HSE predicts that RbCsNa2SeS (#44) has a lowest ω_opt(Γ) (< 0 if imaginary) of 44.29 cm^-1.
HSEsol+SOC predicts that chalcopyrite ZnGeP2 (I-42d) (+1% biaxial strain in the (110) plane, other dimensions held) has a lowest ω_opt(Γ) (< 0 if imaginary) of 101.5 cm^-1.
GGA-PBEsol gives Y3PdCu2 (#123) a lowest ω_opt(Γ) (< 0 if imaginary) of 68.69 cm^-1, a phonon-limited basal-plane resistivity at room temperature of 23.32 micro-ohm cm, a ρc (phonon-limited, 300 K) of 35.09 micro-ohm cm, an electron-phonon coupling constant λ of 0.505 and a mean free path le of conduction electrons at room temperature of 4.598 nm.
optB88-vdW predicts that PbSnTe2 (#160) has a lowest ω_opt(Γ) (< 0 if imaginary) of 44.31 cm^-1.
HSE06+D3 gives LaClBrI (R3m) a lowest ω_opt(Γ) (< 0 if imaginary) of 63.82 cm^-1.
PBEsol+D3(BJ) gives antifluorite Li2O (+1.5% strain applied along the [001] axis) a lowest ω_opt(Γ) (< 0 if imaginary) of 485.0 cm^-1.
GGA-PBEsol predicts that YPd6Ga (P4/mmm) has a lowest ω_opt(Γ) (< 0 if imaginary) of 95.79 cm^-1, a phonon-limited basal-plane resistivity at room temperature of 26.20 micro-ohm cm, a ρc (phonon-limited, 300 K) of 25.08 micro-ohm cm, an electron-phonon coupling constant λ of 0.323 and a mean free path le of conduction electrons at room temperature of 9.287 nm.
GGA-PBEsol gives ScRh2NiB (#123) (under biaxial strain of +3% in the (110) plane, other dimensions fixed) a lowest ω_opt(Γ) (< 0 if imaginary) of 94.89 cm^-1.
r²SCAN gives Ba4Hf3O10 (#139) (under +0.75% shear between [100] and [001]) a lowest ω_opt(Γ) (< 0 if imaginary) of 51.90 cm^-1.
r²SCAN predicts that NbSiP (#129) (under +4.5% shear between [001] and [110]) has a lowest ω_opt(Γ) (< 0 if imaginary) of 131.4 cm^-1.
r2SCAN+D3(BJ)-ATM predicts that KNbO3 (P4mm) (+2% uniaxial strain along [001]) has a lowest ω_opt(Γ) (< 0 if imaginary) of -59.55 cm^-1, a one-third of the trace of the high-frequency dielectric tensor of 4.938, a long-wavelength refractive index n∞ averaged over polarisation directions of 2.222 and a double refraction (ne − no) of -0.245. Experimentally, unstrained KNbO3 (Amm2) has an electronic permittivity of 4.69, a refractive index of 2.33 (at 633 nm) and a size of the birefringence of 0.1478 (single crystal).
r²SCAN gives BiCuSeO (#129) (P = 12 GPa) a lowest ω_opt(Γ) (< 0 if imaginary) of 72.85 cm^-1, a κl,avg (300 K) of 3.756 W m⁻¹ K⁻¹, a basal-plane (⊥ c) lattice thermal conductivity at room temperature of 4.450 W m⁻¹ K⁻¹, a c-axis lattice thermal conductivity at room temperature of 2.366 W m⁻¹ K⁻¹ and a Tr(κL)/3 at room temperature with zero isotopic mass variance of 3.764 W m⁻¹ K⁻¹. As measured, BiCuSeO (P4/nmm) has a thermal conductivity of 0.52 W/(m K) (298 K, lattice part, undoped, electronic part subtracted via Wiedemann-Franz) and a thermal conductivity of 0.6 W/(m K) (polycrystal, 298 K, lattice part, undoped).
r²SCAN gives D022 VNi3 (under +2.25% shear between [100] and [001]) a lowest ω_opt(Γ) (< 0 if imaginary) of 209.6 cm^-1.
MACE-MPA-0 (machine-learned potential) gives Cd3Hg2S4Se (#160) a lowest ω_opt(Γ) (< 0 if imaginary) of 21.30 cm^-1.
GGA-PBEsol predicts that SnGe6Si (#160) has a lowest ω_opt(Γ) (< 0 if imaginary) of 46.43 cm^-1.
GGA-PBEsol predicts that V5Ag (#65) has a lowest ω_opt(Γ) (< 0 if imaginary) of 116.1 cm^-1, an electron-phonon coupling constant λ of 0.524 and a mean free path le of conduction electrons at room temperature of 3.080 nm.
PET-OMat-S (machine-learned potential) predicts that AuMgBi (C2/m) (on the lattice of AgMgBi) has a lowest ω_opt(Γ) (< 0 if imaginary) of 19.00 cm^-1.
r²SCAN gives MgZn7SSe7 (#156) a lowest ω_opt(Γ) (< 0 if imaginary) of 24.33 cm^-1.
GGA-PBEsol predicts that BaPbBO3Br (#143) (under biaxial strain of +2.4% in the (0001) plane, other dimensions fixed) has a lowest ω_opt(Γ) (< 0 if imaginary) of 48.32 cm^-1, a one-third of the trace of the high-frequency dielectric tensor of 3.365, a long-wavelength refractive index n∞ averaged over polarisation directions of 1.834 and a double refraction (ne − no) of -0.042.
SevenNet-l3i5 (machine-learned potential) gives Y2ZrNiCu2Al3 (#38) a lowest ω_opt(Γ) (< 0 if imaginary) of 101.0 cm^-1.
GGA-PBEsol gives B4P2AsSb (#38) (P = 2.5 GPa) a lowest ω_opt(Γ) (< 0 if imaginary) of 110.4 cm^-1, a κl,avg (300 K) of 210.2 W m⁻¹ K⁻¹ and a Tr(κL)/3 at room temperature with zero isotopic mass variance of 247.8 W m⁻¹ K⁻¹.
r²SCAN gives C15 TaV2 ((111) biaxial strain, ε = -0.8%) a lowest ω_opt(Γ) (< 0 if imaginary) of 156.8 cm^-1.
rVV10 predicts that ZrSe3 (#11) has a lowest ω_opt(Γ) (< 0 if imaginary) of 41.58 cm^-1.
HSE predicts that AgCuGa2O4 (#187) ((0001) biaxial strain, ε = -1.2%) has a lowest ω_opt(Γ) (< 0 if imaginary) of 42.95 cm^-1.
r²SCAN gives ScZr3N (#221) a lowest ω_opt(Γ) (< 0 if imaginary) of 131.2 cm^-1.
PET-OMat-S (machine-learned potential) gives Nb2GeSn (#166) (lattice parameters set to Pb2GeSn values) a lowest ω_opt(Γ) (< 0 if imaginary) of -42.43 cm^-1.
GGA-PBEsol gives ScCuSi (P63/mmc) (-1.6% biaxial strain in the (0001) plane) a lowest ω_opt(Γ) (< 0 if imaginary) of -149.2 cm^-1.
SevenNet-l3i5 (machine-learned potential) gives Sb3GaS3Se3 (#146) (lattice parameters set to In3GaS3Se3 values) a lowest ω_opt(Γ) (< 0 if imaginary) of 32.98 cm^-1.
r²SCAN gives ZnIn2ZrN4 (#82) a lowest ω_opt(Γ) (< 0 if imaginary) of 131.9 cm^-1.
HSE predicts that VB2 (#166) (-0.8% strain applied along the [0001] axis) has a lowest ω_opt(Γ) (< 0 if imaginary) of 298.0 cm^-1.
r2SCAN+D3(BJ) predicts that ZnSb2Se (#160) has a lowest ω_opt(Γ) (< 0 if imaginary) of 36.34 cm^-1.
GGA-PBEsol gives Sc5In (#189) a lowest ω_opt(Γ) (< 0 if imaginary) of 101.2 cm^-1, a phonon-limited basal-plane resistivity at room temperature of 177.1 micro-ohm cm, a ρc (phonon-limited, 300 K) of 82.35 micro-ohm cm, an electron-phonon coupling constant λ of 0.535 and a mean free path le of conduction electrons at room temperature of 1.672 nm.